Calculated properties

beta-silicon nitride, substitutional selenium impurity at the nitrogen site, charge -2, spin 1/2, on the N site with 3 Si at a mean 1.74 Å, about C1 symmetry, nucleus: Si with 4 N at 1.71 to 1.74 Å, 3.02 Å from the atom with the most spin / HSE06 (remark: this charge is never the stable one; the isotropic part lacks core polarization) / isotropic part of the ²⁹Si hyperfine tensor -60.3 MHz / silicon-29 dipolar hyperfine coupling constant (A∥ − A_iso)/2 -3.14 MHz
diamond cubic Si in Fd-3m, S on Si's site, charge +1, spin 1/2, about Td symmetry, nucleus: Si with 4 Si at 2.34 to 2.37 Å, 2.34 Å from the atom with the most spin, mean of 12 alike / HSE06 (remark: the isotropic part lacks core polarization) / isotropic part of the ²⁹Si hyperfine tensor 5.51 MHz / silicon-29 dipolar hyperfine coupling constant (A∥ − A_iso)/2 0.16 MHz
zinc-blende Si0.5Ge0.5, substitutional cobalt impurity at the silicon site, an ordered alloy, charge -2, spin 3/2, about Td symmetry, nucleus: Si with 4 Ge at 2.39 to 2.41 Å, 3.92 Å from the atom with the most spin, mean of 12 alike / HSE06 (remark: rough, as it's sensitive to the k-mesh; the isotropic part lacks core polarization) / isotropic part of the ²⁹Si hyperfine tensor -5.58 MHz / silicon-29 dipolar hyperfine coupling constant (A∥ − A_iso)/2 -0.54 MHz
4H-silicon carbide in P63mc, silicon-on-carbon antisite defect paired with a substitutional vanadium impurity at the silicon site, 4H polytype, charge 0, spin 1/2, on the quasi-cubic site of C and the quasi-cubic site of Si, about C1 symmetry, nucleus: Si with 4 C at 1.86 to 1.94 Å, 2.68 Å from the atom with the most spin / r2SCAN on HSE06 geometries (remark: the isotropic part lacks core polarization) / isotropic part of the ²⁹Si hyperfine tensor -25.2 MHz / silicon-29 dipolar hyperfine coupling constant (A∥ − A_iso)/2 -1.18 MHz
alpha-quartz silica, boron–lithium complex (B_Si–Li_i), charge +1, spin 1/2, about C1 symmetry, nucleus: Si with 4 O at 1.60 to 1.63 Å, 3.45 Å from the atom with the most spin / r2SCAN on HSE06 geometries (remark: the isotropic part lacks core polarization) / isotropic part of the ²⁹Si hyperfine tensor 2.97 MHz / silicon-29 dipolar hyperfine coupling constant (A∥ − A_iso)/2 -0.47 MHz
orthorhombic disilicon dinitride oxide in Cmc21, substitutional manganese impurity at the silicon site, charge -1, spin 2, about C1 symmetry, nucleus: Si with 1 O at 1.64 Å and 3 N at 1.68 to 1.74 Å, 3.0 Å from the atom with the most spin / HSE06 (remark: the isotropic part lacks core polarization) / isotropic part of the ²⁹Si hyperfine tensor -3.79 MHz / silicon-29 dipolar hyperfine coupling constant (A∥ − A_iso)/2 -0.60 MHz